r²SCAN+rVV10 with HSE06 band edges gives F-43m BP(100) on R-3m AgScO2(01-12) a valence band offset Ev(film) − Ev(substrate) of 2.25 eV and a conduction band offset Ec(film) − Ec(substrate) of 0.68 eV. r²SCAN gives IrSn2 on α-Ga2O3(0001) an interfacial energy of 1.31 J m⁻². r²SCAN with HSE06 band edges predicts that Ga2AsP(110) covered by YAu (remark: this method failed its lab check) has an electron injection barrier of 0.96 eV and a hole injection barrier of 0.85 eV. r²SCAN with HSE06 band edges gives Si(111) covered by Ta5As4 (remark: this method failed its lab check) an electron injection barrier of 0.46 eV and a hole injection barrier of 0.66 eV.